[DFT (PBE)] tetragonal lanthanum dicarbide: heat of formation = -0.16 eV per atom [measured: formation enthalpy = -17 kcal/mol (298 K)]
[r2SCAN+U] Li2CoSiO4 (space group Pmn21): D_calc = 3.38 g cm⁻³, E_compound − E_competing phases = -31 meV per atom
[DFT (PBE)] LiOsRh2 (space group Imm2): bulk modulus B = 198 GPa
[r2SCAN+U] FeMo2O4 (space group I41/amd): largest altermagnetic splitting between spin-up and spin-down bands = 0.39 eV, average altermagnetic spin splitting = 0.037 eV, E(lowest non-altermagnetic order) − E(lowest altermagnetic order) = 145.1 meV per magnetic atom
[DFT (r2SCAN)] Nb2OsB2 (space group P4/mnc): D_calc = 11.06 g cm⁻³, E_compound − E_competing phases = 24 meV per atom, atomisation energy per atom = 7.34 eV per atom, density of states at the Fermi level = 0.45 per eV per atom
[DFT (r2SCAN)] SrFeO2F (space group Imma): theoretical direct gap E_g^dir = 0.98 eV
[r2SCAN+U] MnGeO4 (space group Cmmm): bulk modulus B = 251 GPa
[DFT (r2SCAN)] Ba2CaBiO6 (space group Fm-3m): mean atomic volume = 16.2 Å3/atom
[r2SCAN+U+rVV10] K3MnBr5 (space group P63/mcm): heat of formation = -1.70 eV per atom
[DFT (r2SCAN)] NaGa2H7 (space group Pc): theoretical direct gap E_g^dir = 5.18 eV
[DFT (r2SCAN)] TiRhGe (space group F-43m): heat of formation = -0.70 eV per atom
[DFT (r2SCAN)] double perovskite strontium magnesium tungstate (space group I4/m): net magnetic moment μ = 0.00 Bohr magnetons per atom
[DFT (PBE)] K2Mn2FeS4 (space group Ccce): maximum local moment m_max = 3.21 μ_B, μ_0M_s = 0.00 T
[DFT (r2SCAN)] Li2Mn3O4 (space group P-4): net magnetic moment μ = 0.00 Bohr magnetons per atom
[DFT (r2SCAN)] chalcopyrite TlCuS2 (space group I-42d): bulk modulus B = 64 GPa
[DFT (r2SCAN)] Li2CoO3 (space group C2/m): net magnetic moment μ = 0.00 Bohr magnetons per atom
[r2SCAN+rVV10] GeBr2 (space group P-3m1): net magnetic moment μ = 0.00 Bohr magnetons per atom
[DFT (r2SCAN)] Ba2CuAlS4 (space group I-4): clamped-ion permittivity ε_∞ computed with the r2SCAN functional = 5.57
[DFT (r2SCAN)] CsMoF4 (space group C2): theoretical direct gap E_g^dir = 2.56 eV
[DFT (r2SCAN)] Cr23C6-type Ni20Al3B6: mean atomic volume = 9.6 Å3/atom
[r2SCAN+rVV10] B2 lead telluride: heat of formation = -0.24 eV per atom [measured: PbTe (altaite, Fm-3m): formation enthalpy = -70.8 kJ/mol (298.15 K)]
[DFT (r2SCAN)] LiSrNiF6 (space group C2/c): theoretical energy gap E_g of the framework with all Li atoms removed = 2.05 eV
[r2SCAN+U] CrVTcO6 (space group P42nm): heat of formation = -2.15 eV per atom
[r2SCAN+rVV10] Nb9Se (space group P4/m): mean atomic volume = 17.6 Å3/atom
[DFT (PBE)] Sr2Pd3O8 (space group C2/m): heat of formation = -1.24 eV per atom
[DFT (r2SCAN)] Li2PdC2 (space group Immm): heat of formation = -0.04 eV per atom
[DFT (r2SCAN)] CaYTa2N4 (space group Pnnm): D_calc = 9.49 g cm⁻³, E_compound − E_competing phases = 27 meV per atom, atomisation energy per atom = 6.69 eV per atom, density of states at the Fermi level = 0.26 per eV per atom
[hybrid DFT (HSE06)] PaO2F (space group P3m1): theoretical direct gap E_g^dir = 5.17 eV
[r2SCAN+rVV10] Sr2NbMoO6 (space group P4/mbm): D_calc = 5.97 g cm⁻³, E_compound − E_competing phases = 14 meV per atom, atomisation energy per atom = 6.34 eV per atom, density of states at the Fermi level = 0.12 per eV per atom
[DFT (r2SCAN)] V2CN (space group P4/mmm): maximum local moment m_max = 1.02 μ_B, μ_0M_s = 0.00 T, unsigned degree of spin polarisation at E_F = 0.0 %
[DFT (r2SCAN)] KLa(CO3)2 (space group P-421m): heat of formation = -2.23 eV per atom
[DFT (r2SCAN)] LiTiMnH6 (space group F-43m): net magnetic moment μ = 0.00 Bohr magnetons per atom